First-principles data

When Si [C2/m] (+1.2% uniaxial strain along [100]) is calculated with Tersoff (force field), the energy relative to the unstrained cell is 0.987 meV/atom and the uniaxial stress, positive in tension is 1.261 GPa.
When ordered Sn0.2Ge0.4Si0.4 [Cm] (-3% biaxial strain in the (100) plane) is calculated with MACE-MPA-0 (machine-learned potential), the energy relative to the unstrained cell is 17.42 meV/atom and the mean in-plane stress, positive in tension is -3.925 GPa.
We ran DFT-PBE on CaO (+3% biaxial strain in the (001) plane) and found that its energy relative to the unstrained cell is 15.34 meV/atom and its mean in-plane stress, positive in tension is 5.579 GPa.
When InGa2N3 [I-4m2] (-2% biaxial strain in the (001) plane) is calculated with GFN1-xTB (tight binding), the energy relative to the unstrained cell is 4.455 meV/atom and the mean in-plane stress, positive in tension is -2.588 GPa.
When Yb2RbTlS2Se2 [R3m] (-3.6% biaxial strain in the (0001) plane, other dimensions held) is calculated with DFT-PBEsol, the energy relative to the unstrained cell is 21.81 meV/atom and the mean in-plane stress, positive in tension is -4.030 GPa.
When Ga2AlP3 [P3m1] (+1% biaxial strain in the (11-20) plane) is calculated with GFN1-xTB (tight binding), the energy relative to the unstrained cell is 1.919 meV/atom and the mean in-plane stress, positive in tension is 1.383 GPa.
When ordered Ga0.2Al0.8As0.8Sb0.2 [R3m] (-1.6% biaxial strain in the (0001) plane) is calculated with GFN1-xTB (tight binding), the energy relative to the unstrained cell is 4.550 meV/atom and the mean in-plane stress, positive in tension is -2.067 GPa.
When cubic K2PtBr6 [Fm-3m] (+3.6% shear strain between [110] and [001]) is calculated with PET-OMat-S (machine-learned potential), the energy relative to the unstrained cell is -2.680 meV/atom and the shear stress is 0.116 GPa.
When TiV2NbSi8 [Pmm2] (-2% biaxial strain in the (001) plane) is calculated with PET-OMat-S (machine-learned potential), the energy relative to the unstrained cell is 11.84 meV/atom and the mean in-plane stress, positive in tension is -6.982 GPa.
We ran Vashishta (force field) on wurtzite InP (+4.5% uniaxial strain along [0001]) and found that its energy relative to the unstrained cell is 17.39 meV/atom and its uniaxial stress, positive in tension is 4.878 GPa.
When Fe3Co2Ni [Cmmm] (+1.5% biaxial strain in the (010) plane) is calculated with MACE-MPA-0 (machine-learned potential) (remark: doubtful: it relaxed to a cell whose proportions differ from the given one's by over 8%), the energy relative to the unstrained cell is 5.880 meV/atom and the mean in-plane stress, positive in tension is 5.222 GPa.
We ran PET-OMat-S (machine-learned potential) on Pb3SnTi2O9 [Pmm2] (+1.2% biaxial strain in the (010) plane) and found that its energy relative to the unstrained cell is 1.358 meV/atom and its mean in-plane stress, positive in tension is 1.183 GPa.